Computed values

Formula & Symmetry & Functional & Result \\
\hline
CsCeF4 & Pnma & r2SCAN+U & Cs 5p orbital occupancy per atom 5.9; occupied Cs 5p band centre relative to the VBM -8.50 eV; Ce 5d orbital occupancy per atom 0.9; occupied Ce 5d band centre relative to the VBM -5.90 eV; Ce 4f orbital occupancy per atom 1.2; occupied Ce 4f band centre relative to the VBM -0.31 eV \\
calcium magnesium silicide & Pnma, #62 & DFT (r2SCAN) & Si 3p orbital occupancy per atom 4.5; occupied Si 3p band centre relative to the VBM -2.06 eV \\